Simulation summary

At the PBE0-D3(BJ)//ωB97X-D3(BJ) level, the post-reaction complex of the ligand exchange HfF4 + GeH4 → HfHF3 + GeH3F in the gas phase (singlet) (remark: not checked against measurements) shows a ΔH(298 K) relative to separated reactants of 106.6 kJ/mol.
According to r2SCAN with semicore states, a Zn atom (bonded to 5 O at 1.92 to 2.27 Å) in In-Ga-Zn oxide (amorphous, 2:3:1 metal atomic ratio) (defect-free, quenched sample 8) (remark: such values missed their lab check; a learned potential made the glass; the sign means little, as η is near 1) has a C_Q (e²qQ/h) of ⁶⁷Zn of 9.8 MHz.
At the B3LYP-D4/C-PCM level, the fifth transition state in the aqueous cleavage of the Ge-O bond of Ge(OH)F2-OSiH3 (a cluster model of SiGe's oxide) by H3PO4 (3 further explicit waters, etchant at 1 mol/L, associative path; at this point: Ge-O breaks) shows a Ge–O distance to the leaving group of 2.809 Å and an imag. freq. (abs. value) of 88 cm^-1.
According to harmonic transition-state theory on RPBE//rev-vdW-DF2, the reaction Al(iPr-amd)Cl2* → Al(iPr-amd)Cl* + Cl* on Al-terminated NiAl(100) (iPr-amd: N,N'-diisopropylacetamidinate) has a log10 of the forward rate coefficient in s⁻¹ at 200 °C of 9.8, a log10 of the forward rate coefficient in s⁻¹ at 300 °C of 10.4, a log10 of the forward rate coefficient in s⁻¹ at 400 °C of 10.8, a log₁₀(k_−1/s⁻¹), reverse step, per site with θ = 1 for each reacting adsorbate, T = 300 °C of 5.4 and a reactive sticking coefficient at 300 °C (log10) of -9.6.
At the HSE06 ΔSCF on r2SCAN+rVV10 geometries level, an F atom (bonded to C; 3.6 Å above the adsorbate-free surface's top heavy atom; one of 3 alike) of intact adsorbed hexafluoroacetylacetone (enol) on bare GaAs(110) (coverage 0.74 per nm²) (remark: not checked against measurements) shows a core-level F 1s binding-energy shift (relative to F bonded to C in gaseous Hhfac, F-C 1.35 Å) of -2.21 eV.
At the transition-state theory with Eckart tunneling on PBE0-D3(BJ)//ωB97X-D3(BJ) level, Pt(CH2CHCH2)2 + CH3CH2OH → Pt(CH2CHCH2)(CH3CH2O) + CH3CHCH2 (gas-phase protonolysis) (remark: the same calculation in ωB97M-V missed its lab check on rates) shows a log10 k at 100 °C (high-pressure limit, k in cm³ molecule⁻¹ s⁻¹) of -22.2, a log10 k at 200 °C (high-pressure limit, k in cm³ molecule⁻¹ s⁻¹) of -20.6, a log10 k at 300 °C (high-pressure limit, k in cm³ molecule⁻¹ s⁻¹) of -19.6 and a log10 k at 400 °C (high-pressure limit, k in cm³ molecule⁻¹ s⁻¹) of -18.8.
According to r2SCAN+rVV10, the band of the symmetric Mo-O stretch of O bonded to Mo (one mode per cell) at the reacting site after the step O-H* + MoO2Cl2 → O-MoO2Cl* + HCl on Si0.5Ge0.5(100) dimer row with OH on Si and H on Ge in every dimer, alternating side to side (1.2 nm² cell) (remark: not checked against measurements; one random arrangement of the alloy; the product may have lower forms) has an IIR per cell (E ⊥ surface) of 18 km/mol.
According to r2SCAN molecular dynamics, one impact of a neutral 25 eV Ar atom on rearranged form of bare monoclinic HfO2(001) (incident along the normal, on a line that passes 1.65 Å from O 0.1 Å below the top and 1.17 Å from O 1.7 Å below the top, slab at 0 K) (remark: not checked against measurements; one trajectory, not a mean) has an outgoing angle of the reflected argon atom with respect to the surface normal of 7 deg and a deflection angle of the reflected Ar from its incoming direction of 173 deg.
At the optB88-vdW//rev-vdW-DF2 level, H2(ads) → 2 H(ads) on the Rh(211) surface with a preadsorbed hfac coverage of 2.2 nm⁻² (1.78 nm² cell, hfac: hexafluoroacetylacetonate) (remark: not checked against measurements; it may split as it lands; the layer rearranges into a lower form than its reference; the search may have missed a lower arrangement of the layer) shows a surface reaction energy ΔE, each adsorbate in its own cell of -0.56 eV.
At the HSE06 ΔSCF on r2SCAN+rVV10 geometries level, an O atom (bonded to O and Si of the surface) of reacted atomic O (turned into HO2 (with OH from the slab, on Si)) on α-quartz SiO2(10-10) carrying 7.6 nm⁻² of vicinal silanols (coverage 0.76 per nm²) (remark: its lab check passed, but had no case like this; other products may be lower; less sure, as electrons probably drifted into a level that the hole pulls down) shows an EB(O 1s) (adsorbate-free surface E_vac = 0, calibrated to one experimental line) of 539.43 eV and an O 1s chemical shift referenced to the substrate's own O 1s line of 1.34 eV.
According to r2SCAN with semicore states, an O atom (bonded to 2 In, 1 Ga and 1 Zn at 1.85 to 2.15 Å) in In-Ga-Zn oxide (amorphous, 1:4:1 metal atomic ratio) (defect-free, quenched sample 3) (remark: such values missed their lab check; a learned potential made the glass) has a NQCC C_Q for ¹⁷O of -1.70 MHz.
According to LAK on r2SCAN geometries, an O atom (bonded to 3 In; to 3 In and 1 Ga without the defect; 2.27 Å from the defect) at an O vacancy (charge 0; the missing O was bonded to 3 In and 1 Ga; nearest metals Ga at 1.8 Å, In at 2.0 Å, In at 2.0 Å, In at 2.8 Å and In at 3.6 Å) in amorphous In-Ga oxide (In:Ga = 1:2) (remark: such values missed their lab check; a learned potential made the glass) has a NQCC C_Q for ¹⁷O of 3.14 MHz.
At the r2SCAN+rVV10 level, the reaction O-H* + Si2Cl6 → O-Si(SiCl3)Cl2* + HCl (first ligand exchange; SiCl3 = trichlorosilyl) on Si(100)-(2×1), with one OH and one H on each dimer, and every OH on the same side of the row (1.18 nm² cell) shows a Δμz per cell at the TS relative to the surface before reaction (z along the outward normal) of -0.50 e Å, a Hirshfeld charge on the reacting O atom in the transition state of -0.19 e, a Hirshfeld charge on the reacting H atom in the transition state of 0.12 e, a Hirshfeld charge on the reacting Si atom in the transition state of 0.29 e, a Hirshfeld charge on the reacting Cl atom in the transition state of -0.16 e and a reaction-induced change in the cell's outward surface dipole, with any gaseous byproduct removed, relative to the surface before the step of -0.16 e Å.
According to ωB97M-V//ωB97X-D3(BJ), gaseous Mn(CO)2(OH2) (name: aquadicarbonylmanganese) (remark: not checked against measurements; spin-contaminated) has an adiabatic ionization potential of 5.38 eV.
According to harmonic transition-state theory on RPBE//rev-vdW-DF2, the reaction Ru(acac)3* → Ru(CH3C(O)CHC(CH2)O)(acac)2* + H* on Ru(0001) predosed with 15.7 Si per nm² (1.59 nm² cell, acac: acetylacetonate) (remark: the search may have missed a lower arrangement of the layer; the reactant is unbound in this method, so this means little) has a log10 of the forward rate coefficient in s⁻¹ at 200 °C of 5.1, a log10 of the forward rate coefficient in s⁻¹ at 300 °C of 6.3 and a log10 of the forward rate coefficient in s⁻¹ at 400 °C of 7.3.
At the r2SCAN+rVV10//rev-vdW-DF2 level, the splitting of surface-bound SiH4 into surface-bound SiH3 and H on the Ni/Si-terminated (111) face of NiSi already carrying 1.7 CH2CHCH2 adsorbates per square nanometer (1.16 nm² cell) (remark: the same calculation in rev-vdW-DF2 missed its lab check on clean surfaces' barriers) shows an Ea,rev (from separately adsorbed products) of 1.37 eV and a transition-state energy relative to the gas-phase reactant of -0.31 eV.